Computed values

Task: estimate the r2SCAN meta-GGA result for GaPS2Se2 in P1.
Answer: average volume per atom 25 Å³ per atom

Task: estimate the r2SCAN meta-GGA result for rock-salt SrO (uniaxial [110] strain of -0.5%).
Answer: E_strained − E_unstrained 0.240 meV/atom and applied uniaxial stress (σ > 0 for tension) -0.729 GPa

Task: estimate the SevenNet-0 (machine-learned potential) result for orthorhombic CuSr2O3 in Immm, No. 71 (under biaxial strain of +2.4% in the (001) plane) (remark: without LO-TO splitting).
Answer: highest Γ-point phonon frequency 480 cm^-1

Task: estimate the r2SCAN meta-GGA result for Co3Cu in P4/mmm.
Answer: net spin moment 1.4 Bohr magnetons per atom

Task: estimate the WC result for rhombohedral AlRuBiLaO6 in R3, No. 146.
Answer: average DOS within approximately ±0.2 eV of the Fermi level 0.466 states/eV per atom, degree of spin polarisation around EF -78.44 % and largest on-site spin moment 0.616 Bohr magnetons

When ZrS2 (phase not stated) is measured, the band gap is 1.68 eV (single crystal, 298 K, indirect, E perpendicular to c, optical transmission).
Task: estimate the r2SCAN meta-GGA result for orthorhombic ZrS2 in Pbca, No. 61.
Answer: theoretical E_gap 1.3 eV

Q: What does HSE06 hybrid DFT give for hexagonal Zn4YCd in P6/mmm, No. 191 (same cell size and shape as MgYZn4)?
A: The average DOS within approximately ±0.2 eV of the Fermi level is 0.371 states/eV per atom.

Q: What does MACE-MPA-0 (machine-learned potential) give for tetragonal AgCuBeGeS4 in I-4, No. 82?
A: The compression modulus is 69 GPa.